Simulation summary

| formula | space group | case | observed | method | result |
|---|---|---|---|---|---|
| CoNiAl2 | P4/mmm | (110) surface, 8.0 Å film | - | PBE | electron work function 4.82 eV |
| beta-silicon nitride | - | (0001) face, 4.4 Å film | Si3N4 (phase not stated): mean surface energy = 1.8 J/m² (clean powder surface) | PET-OMat-S (machine-learned potential) | surface energy per unit area 2.82 J/m² |